First-principles data

r2SCAN+rVV10 gives rhombohedral RbHfSe₂ (rubidium hafnium selenide) [R3̄m, rhombohedral] an E_form of -1.47 eV atom⁻¹.